Calculated properties

Ba2Ti2NF9 (P2/c) by r2SCANh -> formation energy per atom -3.7 eV/atom
calcium manganese oxide CaMnO3 (R-3) by r2SCAN+U with independent particles and r2SCAN+U's gap -> reciprocal dispersive power 5.3, polarization-dependent absorption edge shift 0.00 eV, electronic contribution to the relative permittivity at the independent-particle level 5.61, optical absorption coefficient α at 589 nm 0.00 per μm, photovoltaic efficiency limit for an absorber thickness of 50 nm 5.9 %
Ti3C2O2 (R-3m), (0001) slab by DFT-r2SCAN -> surface energy γ 0.1 J/m²
titanium tantalum vanadium carbide TiTa3V2C (Fd-3m) by DFT-r2SCAN -> G-modulus 91 GPa, elastic modulus 234 GPa
tetragonal LiYF4, temperature: 100 by DFT-HSE06 -> κ_L along the highest-κ_L direction (BTE, HSE06, 100 K) 32.22 W m-1 K-1, average lattice thermal conductivity without isotope scattering at 100 K from the Boltzmann transport equation using HSE06 28.27 W m-1 K-1, τ_4ph⁻¹/τ_tot⁻¹ for heat-carrying phonons at T = 100 K (HSE06, Boltzmann equation) 1.4 %, HSE06 BTE mean free path Λ_50 at 50% thermal conductivity accumulation at 100 K 263.6 nm, 100 K lattice thermal conductivity (LTC) along a from the Peierls–Boltzmann equation using HSE06 26.23 W m-1 K-1, κ_ph,b (100 K, HSE06 BTE) 26.23 W m-1 K-1
intermetallic LiIr (P-6m2) by DFT-PBEsol -> G-modulus 70 GPa, elastic modulus 182 GPa
sodium magnesium aluminum arsenide Na4MgAlAs3 (P21/c) by DFT-r2SCAN -> volume 22 Å3/atom
C14 Laves phase DyMg2 (P63/mmc) by DFT-r2SCAN -> mean linear thermal expansion coefficient at 300 K within the full quasi-harmonic approximation (r2SCAN) 15.7 ppm/K, degree of cancellation of the positive thermal expansivity contribution by negative-γ phonon modes at T = 300 K (r2SCAN meta-GGA) 0.00 %, Young's modulus times the square of the r2SCAN mean linear thermal expansion coefficient at 300 K 14.5 J/(m³ K²)
Li3Mg2CdBi3 (Imm2) by DFT-HSE06 -> computed min. direct gap 0.62 eV
Ti3GeO (Cmcm) by DFT-r2SCAN -> formation energy per atom -1.5 eV/atom
double perovskite Sr2AlTaO6 by DFT-HSE06 -> formation energy per atom -3.2 eV/atom
potassium uranium sulfide KUS3 (P63/mmc) by DFT-r2SCAN -> volume 30 Å3/atom